Simulation summary

| Compound | Functional | Remark | log10 of the rate per molecule in s⁻¹ at a co-reactant partial pressure of 100 Pa and 200 °C | log10 of the rate per molecule in s⁻¹ at a co-reactant partial pressure of 100 Pa and 300 °C | log10 of the rate per molecule in s⁻¹ at a co-reactant partial pressure of 100 Pa and 400 °C |
|---|---|---|---|---|---|
| gas-phase reaction TaBr5 + HF → TaFBr4 + HBr | transition-state theory on PBE0-D3(BJ) | not checked against measurements; the reactants first form a complex; the barrier from the reactants' complex may be much higher | 2.6 | 2.7 | 2.7 |